Simulation summary

Calculations on InB4N2P3 (R3m) with GFN1-xTB (tight binding) yield a mean atomic volume of 12 A^3/atom.

Calculations on CuPtNi2Al2 (Amm2) with PBEsol yield a mean atomic volume of 12 A^3/atom.